Calculated properties

the reaction of GaF$_{3}$ with H$_{2}$O$_{2}$ to form Ga(OOH)F$_{2}$ and HF in the gas phase was studied in ωB97X-D3(BJ), where its r_Ga–O (new bond in product 1) equals 1.83 Å, its Mayer bond index for the Ga-O bond formed in the first product equals 1.26, its Hirshfeld stockholder charge on the first product's gallium atom equals 0.73 e, its r_H–F (new bond in product 2) equals 0.93 Å and its Mayer's bond order for the new hydrogen-fluorine bond in the second-listed product equals 0.97.
the gas-phase protolysis Ga(OH)2F + H2O → Ga(OH)3 + HF was studied in ωB97X-D3(BJ), where its r_Ga–O (new bond in product 1) equals 1.78 Å, its Mayer bond index for the Ga-O bond formed in the first product equals 1.16, its Hirshfeld stockholder charge on the first product's gallium atom equals 0.69 e, its r_H–F (new bond in product 2) equals 0.93 Å and its Mayer's bond order for the new hydrogen-fluorine bond in the second-listed product equals 0.97.